First-principles data

crystal  space group  system  method  result
Au2Cu  P-3m1  +1.5% biaxial strain in the (0001) plane, other dimensions held  r²SCAN+D4  electronic DOS in a window of about ±0.2 eV centered on the Fermi energy 0.276 states/eV per atom; average Fermi velocity 11.96 10⁵ m/s
BaCoAgIn2  #107  -  PBEsol  electronic DOS in a window of about ±0.2 eV centered on the Fermi energy 0.915 states/eV per atom; electron spin polarization in an energy window around E_F -18.79 %